Simulation summary

CH₃CC* on Al-terminated NiAl(100) was studied in rev-vdW-DF2 (remark: this method missed its lab check), where its formation energy relative to CH₄(g) and H₂(g) equals 2.87 eV.
The H interstitial neighboring Nb at the Zr position (Hᵢ–Nb_Zr) in baddeleyite (zirconium dioxide) (charge -1, spin 1/2, about C1 symmetry, nucleus: Nb with 1 H at 1.77 Å and 7 O at 2.08 to 2.34 Å, part of the defect and with the most spin) was studied in PBEsol on HSE06 geometries, where its spin density integrated over the atom's Voronoi cell equals 0.664 electrons.
Within rev-vdW-DF2, the reaction SiHCl3* → SiCl3* + H* on Si-terminated MnP-type RhSi(011) (axes b < a < c) precovered with 3.8 PF3 per nm² (surface cell area 1.58 nm²) is found to have a Si-H bond length in the transition state (breaking bond) of 1.61 angstrom, an abs(ν_imag) at the TS, rigid slab of 76 cm-1, a q_ads(TS), net Bader charge of 0.00 e and an E_ZPE(TS) − E_ZPE(IS) of -0.04 eV.
Within r2SCAN+rVV10//rev-vdW-DF2, cyclo[C(CF₃)CHC(CF₃)OSiHO]* → cyclo[C(CF₃)CHC(CF₃)OSiO]* + H* on Cu(111) (remark: not checked against measurements) is found to have a reaction energy at infinite separation of the adsorbed species of 0.33 eV.
platinum (111) (Fm3̄m) (non-reconstructed) was studied in PBEsol (remark: not checked against measurements), where its surface energy σ equals 1.84 J m-2. Experiment gives Pt (Fm-3m) a mean surface energy of 2.28 J/m² (polycrystal).
Within rev-vdW-DF2, the surface dissociation step N(CH₃)₂* + * → CH₃NCH₂* + H* on Al/Ru-terminated RuAl(110) (remark: this method missed its lab check) is found to have an intrinsic activation energy of the surface step, from the adsorbed reactant of 0.27 eV.
Within LAK on r2SCAN+rVV10 geometries, γ-InSe (R3m) with As on 3.12% of the Se sites (5.3×10²⁰ cm⁻³) (bulk layered crystal, periodic array of neutral dopants, site beside 3 In (in its layer's lower half, along z), at the undoped r2SCAN+rVV10 lattice, site symmetry 3m, no spin-orbit coupling) (remark: the same calculation in HSE06 missed its lab check; another form is close in energy, and other methods may prefer it; the mass is rough, as the band is strongly mixed) is found to have an optical effective mass of the valence-band holes of 0.577 m0 and an unscreened plasma frequency of 1.13 eV.
Within r²SCAN, a Ga atom (bonded to 5 O; 3.54 Å from the defect) at an O vacancy (charge +2; the missing O was bonded to 1 In and 2 Ga; nearest metals Ga at 2.1 Å, In at 2.3 Å, Ga at 3.1 Å, Ga at 3.5 Å and In at 3.6 Å) in a-In-Ga-O (cation ratio In:Ga = 1:5) (remark: not checked against measurements; a learned potential made the glass; without the cell's charged background, about 0.2 eV higher per unit of positive charge; with the core hole its sign may differ) is found to have an initial-state chemical shift of the Ga 1s binding energy from its mean in the defect-free film of 0.06 eV and an initial-state Ga 1s core-level binding energy shift relative to the same atom in the defect-free structure of 0.10 eV.
Within r²SCAN, the O interstitial (Oᵢ) in wurtzite aluminum nitride (P6₃mc) (net spin moment: 1 μB for charge -1, 0 μB for charge -2, metastable defect configuration for charge -1) (remark: one charge is never the lowest (negative U); such values missed their lab check) is found to have a spectral width of the emission at T = 0 K (e⁻ capture, initial q = -1) of 0.70 eV and a spectral width of the emission at T = 0 K (h⁺ capture, initial q = -2) of 0.43 eV.
The reaction O-H* + O-Ti(OiPr)3* → (O)2Ti(OiPr)2* + iPrOH (later ligand exchange; following O-H* + Ti(OiPr)4 → O-Ti(OiPr)3* + iPrOH; the grafted Ti is bonded to two O and one OH of the surface) on amorphous Ta₂O₅ with 4.7 OH/nm² (1.27 nm² surface cell) was studied in HSE06-D3(BJ)//r2SCAN+rVV10 (remark: r2SCAN+rVV10 missed its lab check on barriers; one patch of a glass that a learned potential made; the path ends above the lowest product, and the step's own rise may be far lower), where its energetic span δE, max(E_j − E_i) with state j after state i, desorption included equals 1.79 eV.
A Ga atom (bonded to 4 O; 3.35 Å from the defect) at an O vacancy with one H 2.1 Å away (charge -1; as H on metal; the missing O was bonded to 2 In, 1 Ga and 1 Zn; the metals nearest to the vacant site are In at 1.3 Å, In at 2.1 Å, Ga at 2.3 Å, Zn at 2.7 Å and Ga at 3.4 Å) in amorphous InGaZnO4 (cooled at 3 K/ps) was studied in LAK on r2SCAN geometries (remark: such values missed their lab check; a learned potential made the glass; metals trap two of the electrons, and in HSE06 such forms are almost never as stable as charge +1), where its ⁷¹Ga NMR quadrupolar coupling parameter C_Q equals -21.0 MHz.
Within r2SCAN on r2SCAN+rVV10 geometries, one Kr atom in non-crystalline Zr₂Al₂O₇ (remark: not checked against measurements; a learned potential made the glass; in some cells the gas only turns or shifts at the saddle, or a lower path may be missing, or what the saddle joins is unconfirmed, or the barrier is only a lower bound for its path) is found to have a median permeation barrier over 5 cells (highest point on the lowest-barrier path through the glass, relative to the free gas) of 6.66 eV and a migration barrier from the lowest-energy site to the highest saddle point on the most favorable path through the glass, median across 5 simulation cells of 4.44 eV.
A Hf atom (bonded to 6 O at 1.93 to 2.32 Å; 5.0 Å into the amorphous HfO2 from the SiO2/HfO2 interface nearest the channel's upper face) in a stack of HfO₂/N-incorporated SiO₂ on (001) silicon was studied in HSE06 ΔSCF (remark: atoms' shifts narrowly missed their lab check; one small model of the interface; a final state kept from drawing electrons into an empty level; the frozen core made Hf's shifts 21% too large in test molecules), where its Hf 4f core-electron binding energy shift (ΔCEBE), with the a-HfO₂ interior average set to zero equals -0.21 eV.
Within r²SCAN, an O atom (bonded to 2 In and 2 Zn; 2.95 Å from the defect) at interstitial H (charge -1; as H on metal; nearest metals In at 1.8 Å, In at 1.9 Å, Zn at 2.7 Å, Zn at 3.4 Å and In at 3.4 Å) in amorphous indium gallium zinc oxide with an atomic ratio of In:Ga:Zn = 5:1:3 (remark: not checked against measurements; a learned potential made the glass; usually not the lowest form at this charge; includes a lasting rearrangement of the glass; without the cell's charged background, about 0.2 eV higher per unit of positive charge; with the core hole its sign may differ) is found to have an initial-state chemical shift of the O 1s binding energy from its mean in the defect-free film of 0.06 eV and an initial-state O 1s core-level binding energy shift relative to the same atom in the defect-free structure of 0.34 eV.
Ti at the C position (Ti_C) in 4H-silicon carbide (4H polytype, C(h) site, +1 charge state, 1 unpaired electron, off-site Ti akin to an interstitial adjacent to a vacancy) was studied in r²SCAN, where its d(Ti–C) for the 3rd–4th closest C atoms among the neighbours of Ti and of its original site equals 2.45 angstrom, its radial force constant for the 3rd to 4th shortest Ti–C contacts (counting C atoms neighbouring Ti or its unrelaxed site) equals 1.9 eV/Å², its Ti–Si distance (4th to 5th nearest Si among the neighbors of Ti and of its initial site) equals 2.48 angstrom, its longitudinal spring constant between titanium and its 4th through 5th nearest silicon atoms among the neighbors of its relaxed and initial positions equals 6.7 eV/Å², its Ti–Si distance (6th nearest Si among the neighbors of Ti and of its original site) equals 3.10 angstrom and its k_stretch(Ti–Si) for the 6th closest Si to Ti among those adjacent to it or to its initial site equals -1.0 eV/Å².
Ga on Si's site next to Pt on Si's site in diamond cubic Si (Fd-3m) (charge 0, spin 1/2, about Cs symmetry, nucleus: Si with 4 Si at 2.35 to 2.36 Å, 3.95 Å from the atom with the most spin, mean of 2 alike) was studied in HSE06 (remark: the isotropic part lacks core polarization), where its isotropic ²⁹Si hyperfine parameter A_iso equals -24.0 MHz and its axial component b of the ²⁹Si hyperfine tensor (A∥ = a + 2b) equals -4.84 MHz.